Computed values

PBEsol gives LaCu<sub>2</sub>Au in P4/mmm, tetragonal a volume per atom of 19 Å³/atom.
PET-OMAD-S (machine-learned potential) gives Sn<sub>2</sub>PbSiO<sub>8</sub> in Cmmm, orthorhombic a volume per atom of 11 Å³/atom.
r2SCAN gives Y<sub>2</sub>InSi in Amm2, orthorhombic a volume per atom of 25 Å³/atom.
r2SCAN gives Ti<sub>2</sub>VSi<sub>3</sub> in Amm2, orthorhombic a D(E) averaged from about 0.2 eV below to about 0.2 eV above E<sub>F</sub> of 0.554 states/eV per atom.
r2SCAN gives TiSi<sub>2</sub>C<sub>3</sub> in Pmm2, orthorhombic (lattice parameters set to ZrSi<sub>2</sub>C<sub>3</sub> values) a ⟨d<sub>NN</sub>⟩ of 1.968 angstrom and an average Ti-site bond length (4 nearest neighbors) of 2.073 angstrom.
PBEsol gives Pt<sub>5</sub>CdP in P4/mmm, tetragonal a volume per atom of 15 Å³/atom.
r2SCAN gives CaFe2Al3 in P4/mmm (+2.25% shear strain between [110] and [001]) (remark: without LO-TO splitting) a highest phonon wavenumber at q = 0 (without LO–TO splitting) of 365 cm⁻¹.
MACE-MPA-0 (machine-learned potential) predicts that MgHgSn<sub>2</sub>P<sub>4</sub> in I-4, tetragonal (uniaxial strain ∥ [001]: +0.8%) (remark: without LO-TO splitting) has a highest phonon wavenumber at q = 0 (without LO–TO splitting) of 346 cm⁻¹.
revPBE0 gives cubic AlSb (uniaxial strain ∥ [111]: -3%, transverse dimensions constant) a theoretical energy gap of 2.2 eV. As measured, unstrained AlSb (zincblende, F-43m) has a band gap of 1.58 eV (300 K).
HSE06+D3(BJ) gives Zr<sub>2</sub>TiS<sub>3</sub>H<sub>3</sub>I<sub>3</sub> in Cm, monoclinic (lattice parameters set to Zr<sub>2</sub>TiS<sub>3</sub>H<sub>3</sub>Br<sub>3</sub> values) a theoretical E<sub>g</sub>^dir of 2.349 eV.
PBEsol+SOC predicts that GdScO<sub>3</sub> in Pnma, orthorhombic (uniaxial strain ∥ [100]: +3%) has a maximum local spin moment of 6.741 μ_B and a largest orbital moment magnitude on any atom of 0.017 μ_B.
PBEsol gives Al<sub>4</sub>SnAs<sub>2</sub>Se in I-42m, tetragonal an enthalpy of formation of -0.3 eV per atom.